Simulation summary

SnInMg14 [P4/mmm], Mg-site Ga (site 2 of 5), on 1 of 28 sublattice sites by r²SCAN → density of states within about 0.4 eV of the Fermi level 0.379 states/eV per atom
Ti3In [P4/mmm] by SG4 → density of states within about 0.4 eV of the Fermi level 1.525 states/eV per atom
VMnGa [I4mm], neutral Ga vacancy, 27-atom cell by mBEEF → density of states within about 0.4 eV of the Fermi level 0.714 states/eV per atom
YbRh2 [Fd-3m], Ag substituting for Rh, 1 in 16 by GGA-PBEsol (remark: doubtful) → density of states within about 0.4 eV of the Fermi level 4.596 states/eV per atom, net spin moment of the cell 2.279 μB
Al4CuCo3 [P4/mmm], Al-site Cd (13-fold site), on 1 of 16 sublattice sites by r²SCAN+SOC → density of states within about 0.4 eV of the Fermi level 0.364 states/eV per atom
Zn4Y3Mg [R-3m] by r²SCAN+SOC → density of states within about 0.4 eV of the Fermi level 0.566 states/eV per atom
CuPt8 [I4/mmm] by GGA-PBEsol → density of states within about 0.4 eV of the Fermi level 1.311 states/eV per atom
Zr2Hf3CN4 [I4/mmm] by optPBE-vdW (remark: doubtful) → density of states within about 0.4 eV of the Fermi level 0.269 states/eV per atom
Cu2NiCoMoNb3 [Pmm2] by r²SCAN → density of states within about 0.4 eV of the Fermi level 0.805 states/eV per atom, spin polarisation near the Fermi level 2.82 %, largest spin moment on one atom 1.448 μB, energy of mixing from Nb3MoCo2Cu2 and Nb3MoNi2Cu2 in the P4mm structure -23.04 meV/atom
Pd5Pt3 [R-3m], Pd-site Au (site 3 of 3), on 1 of 20 sublattice sites by r²SCAN → density of states within about 0.4 eV of the Fermi level 1.532 states/eV per atom
Ru2TaMg [Fm-3m] by r²SCAN → density of states within about 0.4 eV of the Fermi level 0.695 states/eV per atom
Al4Rh3 [R-3m], neutral Rh vacancy (11-fold site), supercell of 28 atoms by GGA-PBEsol → density of states within about 0.4 eV of the Fermi level 0.381 states/eV per atom
Cu2Sb-type MnAlGe [P4/nmm], Ni substituting for Ge, 25% Ni by r²SCAN → density of states within about 0.4 eV of the Fermi level 0.483 states/eV per atom, spin polarisation near the Fermi level -13.40 %, net spin moment of the cell 10.1 μB, largest spin moment on one atom 2.635 μB
Ba3RuN3 [P63/m] by HSE → density of states within about 0.4 eV of the Fermi level 0.607 states/eV per atom
Cu3Co7 [P-6m2], Cu-site Ag (site 2 of 2), x_Ag = 16.7% by r²SCAN → density of states within about 0.4 eV of the Fermi level 0.682 states/eV per atom, spin polarisation near the Fermi level -60.90 %, net spin moment of the cell 24.11 μB, largest spin moment on one atom 1.847 μB
Al5Rh2Hf [I4/mmm], neutral Rh vacancy, supercell of 40 atoms by GGA-PBEsol → density of states within about 0.4 eV of the Fermi level 0.375 states/eV per atom
Mg3La4Zn [P4/mmm], neutral Zn vacancy, 32-atom cell by SG4 → density of states within about 0.4 eV of the Fermi level 1.077 states/eV per atom
Al4RuNbTi2 [Pmmm] by GGA-PBEsol → density of states within about 0.4 eV of the Fermi level 0.642 states/eV per atom
ZnAuHf4C2 [P-6m2], C-site O, on 1 of 8 sublattice sites by r²SCAN+D3(BJ)-ATM → density of states within about 0.4 eV of the Fermi level 0.509 states/eV per atom
SrPt4Ga2Al [R-3m], Ca substituting for Sr, 1 in 4 by HSE12s → density of states within about 0.4 eV of the Fermi level 0.308 states/eV per atom
MnAu5Cu2 [Pbam], neutral Au vacancy (site 2 of 3), 32-atom cell by r²SCAN → density of states within about 0.4 eV of the Fermi level 0.304 states/eV per atom, spin polarisation near the Fermi level -11.26 %, net spin moment of the cell 17.92 μB, largest spin moment on one atom 4.332 μB
LaRh2B2N [I4/mmm], O substituting for N, 1 in 5 by r²SCAN+D3(BJ)-ATM → density of states within about 0.4 eV of the Fermi level 0.175 states/eV per atom
SnSbAs2 [R3m], Sn-site Bi, x_Bi = 25% by r²SCAN+rVV10 → density of states within about 0.4 eV of the Fermi level 0.341 states/eV per atom
Heusler GaMnCo2, Ga-site Ru, on 1 of 8 sublattice sites by rVV10 → density of states within about 0.4 eV of the Fermi level 0.690 states/eV per atom, spin polarisation near the Fermi level 50.39 %, net spin moment of the cell 37.01 μB, largest spin moment on one atom 2.779 μB
MoV5Si2 [P-4m2], vanadium-site Zr (site 1 of 2), on 1 of 20 sublattice sites by r²SCAN+rVV10 → density of states within about 0.4 eV of the Fermi level 0.999 states/eV per atom
Mn4NbTi3 [Pmmm] by TM (remark: doubtful: the average over energy may be far from the value at the Fermi level itself, and can even change the other way) → density of states within about 0.4 eV of the Fermi level 1.059 states/eV per atom
NiO2F [C2221], neutral F vacancy, supercell of 32 atoms by r²SCAN → density of states within about 0.4 eV of the Fermi level 0.201 states/eV per atom, spin polarisation near the Fermi level 93.59 %, net spin moment of the cell 9 μB, largest spin moment on one atom 1.393 μB
In3Al2N3As2 [Cm], neutral Al vacancy (3-fold site), 30-atom cell by GGA-PBEsol → density of states within about 0.4 eV of the Fermi level 0.259 states/eV per atom
YTeO [Cmce] by GGA-PBEsol → density of states within about 0.4 eV of the Fermi level 0.218 states/eV per atom
ZrHfCN [P4mm], Zr-site Nb (next to 2 C and 4 N), on 1 of 12 sublattice sites by HSE → density of states within about 0.4 eV of the Fermi level 0.190 states/eV per atom
Sn3Au4 [I-43d], Sn-site Bi, on 1 of 12 sublattice sites by GGA-PBEsol → density of states within about 0.4 eV of the Fermi level 0.361 states/eV per atom
alpha-Nb2C [Pnma], C-site B, on 1 of 8 sublattice sites by rev-vdW-DF2 → density of states within about 0.4 eV of the Fermi level 0.602 states/eV per atom